{"formula": "tetragonal ordered Ge0.5Sn0.5Se0.125S0.125Te0.75", "sg": "I4mm, No. 107", "xc": "r2SCAN", "density ρ [g/cc]": 5.966, "average nearest-neighbour interatomic distance [Å]": 2.794, "lattice parameter a [Å]": 6.086, "unit cell dimension c [Å]": 24.68, "average bond length from S to its 6 closest atoms [Å]": 3.041, "average bond length from Se to its 6 closest atoms [Å]": 3.065}
{"formula": "wolframite-type scandium tantalate", "sg": "P2/c, No. 13", "xc": "r2SCAN", "enthalpy of formation [eV/atom]": -3.51}
{"formula": "tetragonal BaCuGe3", "sg": "I4mm, No. 107", "xc": "PET-OMat-S (machine-learned potential)", "enthalpy of formation [eV/atom]": -0.35}
{"formula": "orthorhombic ordered Cs2CaCl2I0.5Br1.5", "sg": "Amm2, No. 38", "xc": "AM05", "remark": "doubtful: it includes the strain energy of another functional's geometry", "enthalpy of formation [eV/atom]": -2.34}